{"formula": "thermal ALD of MoSi2 on Si-terminated hexagonal MoSi2(10-11) from Mo(PF3)6, then Si2H6", "case": "doses: 10 Pa for 2 s then 100 Pa for 10 s, with 5 s purges", "xc": "a mean-field microkinetic model on optB88-vdW//rev-vdW-DF2 (worse than guessing on published processes)", "remark": "this model missed its lab check; no growth of MoSi2; that may be false, as this functional puts deposition too far uphill", "net growth per cycle (GPC) of Mo at 400 °C [atoms/nm²]": 0.00, "net growth per cycle (GPC) of Si at 400 °C [atoms/nm²]": 0.00}